| formula | case | method | remark | vertical level above the valence band of monoclinic ZrO2, charge -1 to 0 [eV] | E_relax after vertical transition (-1 → 0) [eV] | mass-weighted displacement ΔQ between charge states 0 and -1 [amu^½ Å] |
|---|---|---|---|---|---|---|
| O vacancy near the interface of the (001) face of monoclinic ZrO2 on amorphous SiO2 | site bonded to 3 Zr atoms, 1.8 Å on the monoclinic ZrO2 side of interface 2 | HSE | one site in one model; one charge is only metastable; this method missed its lab check | 4.44 | 0.78 | 2.2 |